Simulation summary

formula; symmetry; case; experiment; functional; remark; calculated energy gap [eV]
Mg2AlGa3Te8; C2; -; -; revTPSS; -; 1.67
CuThPO; P4/nmm; (100) slab, 3.9 Å thin film; -; HSE06 hybrid DFT; -; 0.53
BiZn₄Sr₄As₃F₄; I4mm; -; -; HISS; -; 1.44
ordered In₄.₅Ga₀.₅Sn; Pmmm; -; -; DFT-LDA; -; 0.00
Zn₂SrAs₂; -; (100) film, thickness: approx. 8 Å, indexing: ordered cell, substitution: P for outermost As; -; HSE06 hybrid DFT; -; 0.48
NiCu; I41/amd; -; -; HLE17; -; 0.00
Nb₂Y₂C₃; C2/m; (001) slab, 10.9 Å thin film; -; HSE06 hybrid DFT; -; 0.00
KTlS; Pnma; -; -; HSE06 hybrid DFT; -; 1.96
CaBaSi; Pnma; (100) slab, 8.4 Å thin film; -; HISS+SOC; -; 0.00
Mg₆STe₅; C2/m; -; -; HSE06 hybrid DFT; -; 1.12
RhIrMnHf; F4̄3m; (110) slab, 4.4 Å thin film; -; HISS; -; 0.00
RuW₄V₅; -; (101) film, approx. thickness: 9 Å, orientation: {510} (parent cubic basis), substitution: Nb for outermost V; -; DFT-LDA; -; 0.00
MgLaPd2Ge2; P-3m1; (10-10) surface, 11.2 Å film; -; PBEsol+DMFT; -; 0.00
NaK₂Cs₃As₂; C2/m; -; -; HSE06 hybrid DFT; -; 0.24
AgPtSc; P4/nmm; (001) slab, 8.7 Å thin film; -; HSEsol+SOC; -; 0.00
HfBe₂; P6/mmm; (112̄0) slab, 9.4 Å thin film; -; SCAN+rVV10; -; 0.00
Ir₈Hf; I4/mmm; (110) slab, 11.6 Å thin film; -; HSE06 hybrid DFT; -; 0.00
Ag₂Pd; I4/mmm; (001) slab, 11.8 Å thin film; -; r2SCAN+SOC; -; 0.00
RhCu5Al6; Cmmm; (010) surface, 6.3 Å film; -; optB88-vdW; -; 0.00
Ir₃Se₂Te₄; C2/m; (110) slab, 11.6 Å thin film; -; GGA-PBEsol; -; 0.00
GaMg₃; R3̄m; -; -; HSE06 hybrid DFT; -; 0.00
MnSe; P6₃/mmc; (112̄0) slab, 9.4 Å thin film; bulk MnSe (NaCl type, Fm-3m): band gap 2.5 eV; PBEsol+DMFT; not the ground state; 0.00
CaCO₃-IIIb; P1̄; (100) slab, 8.7 Å thin film; -; HISS; -; 6.83
TaRhCuGa; F-43m; -; -; HISS; -; 0.40
Al₄CuIr₂; R3̄m; (0001) slab, 13.3 Å thin film; -; r2SCAN meta-GGA; -; 0.00
L12 Pd₃Fe; -; (311) slab, 4.6 Å thin film; bulk Pd3Fe (Pm-3m): band gap 0 eV (a metal, no gap); HSE06 hybrid DFT; -; 0.00
Au2In2Bi; Cmc21; -; -; HSE06 hybrid DFT; -; 0.00
Zr₃Pb₂O₈; C2/m; -; -; GGA-PBEsol; -; 3.10
K2Mg2AsSb; P4mm; -; -; GGA-PBEsol; -; 1.05
TaAgRb₂S₄; Fddd; (010) slab, 10.1 Å thin film; -; DFT-LDA; -; 1.63
SnBa₂Te₃; C2/c; (001) slab, 13.6 Å thin film; -; HSE06 hybrid DFT; -; 2.24
W₈Nb₂Ta; C2/m; (001) slab, 13.7 Å thin film; -; HSEsol; -; 0.00